First-principles data

formula; case; functional; remark; emission linewidth at 0 K for hole capture by the -3 charge state [eV]
monoclinic HfO2; Re atom occupying a Hf lattice site, total magnetic moment 3 μB for q = -2 and 2 μB for q = -3, metastable configuration at q = -3; DD-r²SCAN; "one charge is never the lowest (negative U); the spin is unsure; the host also self-traps holes; such values missed their lab check"; 0.48